Computed values

r2SCAN+SOC gives Ca<sub>4</sub>Pt<sub>2</sub>Pd [R-3m] a calculated band gap of 0.00 eV. PBEsol predicts that the neutral Pt vacancy in IrCo<sub>6</sub>Pt [Pmmm] (32 atoms per supercell) has an electronic DOS in a window of about ±0.4 eV centered on the Fermi energy of 1.298 states/eV per atom, a spin polarization near the Fermi level of -40.12 %, a net spin magnetic moment per cell of 41.75 μ_B and a largest single-site spin moment (m<sub>max</sub>) of 1.811 μ_B. EV93 gives the (1 1 0) face of Mn<sub>2</sub>FePtNi<sub>2</sub> [P4mm] (7.7 Å thick film) a net magnetization of 2.10 Bohr magnetons per atom. r2SCAN predicts that Fe<sub>3</sub>Pt<sub>2</sub>Ni<sub>5</sub> [P4/mmm] has an electronic DOS in a window of about ±0.2 eV centered on the Fermi energy of 0.965 states/eV per atom, a spin polarization near the Fermi level of -64.82 %, a G<sub>VRH</sub> of 58.24 GPa, an E<sub>VRH</sub> of 159.8 GPa, a c<sub>11</sub> of 292.3 GPa and a c<sub>12</sub> of 131.8 GPa. r2SCAN predicts that the (1 0 0) face of BaAu<sub>3</sub>Ge [I4mm] (11.9 Å thick film) has an electronic DOS in a window of about ±0.2 eV centered on the Fermi energy of 0.385 states/eV per atom. PBEsol predicts that the (101) surface of Zr3Fe2Au [P4/mmm] (5.9 Å film) has a surface energy σ of 2.11 J/m^2. BEEF-vdW predicts that the (0 0 1) face of AlVO<sub>4</sub> [C2/m] (18.1 Å thick film) has a VBM depth below vacuum of 7.35 eV. PBEsol predicts that a Pb atom occupying a Sb lattice site in Pd<sub>6</sub>Ge<sub>2</sub>Sb [P31m] (site fraction 1/6) (remark: doubtful) has a substitution energy E<sub>sub</sub> of 0.82 eV. HSE06 predicts that the (1 0 0) face of NiBi<sub>4</sub> [P4/nbm] (13.0 Å thick film) has a calculated band gap of 0.00 eV. r2SCAN+rVV10 gives a P atom occupying a S lattice site (site 1 of 2) in Ge<sub>4</sub>SSe<sub>3</sub> [Pm] (site fraction 1/4) a substitution energy E<sub>sub</sub> of 1.56 eV. r2SCAN+D4 gives Cs<sub>4</sub>Cl<sub>3</sub>Br [Pm-3m] a calculated largest eigenvalue gap in the neighborhood of the Fermi level of 5.221 eV and a calculated energy of the lowest unoccupied state relative to the highest occupied state of 5.221 eV. PET-OMat-S (machine-learned potential) gives neutral antisite La on the Y sublattice in La<sub>2</sub>YNi [Pnma] (32 atoms per supercell, pure elements as reference) a formation energy E<sub>f</sub> of 0.01 eV. r2SCAN predicts that a neutral Ni-on-Ta antisite in TaNiSi [Pnma] (24-atom cell) has a maximum host-atom displacement of 0.109 Å. DD-r2SCANH gives CdZn3Se2Te2 [Pmm2] a calculated largest eigenvalue gap in the neighborhood of the Fermi level of 1.958 eV and a calculated energy of the lowest unoccupied state relative to the highest occupied state of 1.958 eV. r2SCAN predicts that Sb substituting for Te (next to 3 Ba, 2 Ca and 1 Sr) in Ba2SrCaTe4 [P2/m] (1 in 16) has a unit cell dimension a of 8.379 Å, a cell length b of 4.825 Å, a lattice constant c of 8.291 Å, an average of the 6 shortest interatomic distances from the doping site of 3.433 Å and a relative change in volume per atom of 0.211 %. r2SCAN gives a (10-10) slab of CaZnPb (slab thickness of about 12 Å) (remark: doubtful) a work function Φ of 4.10 eV.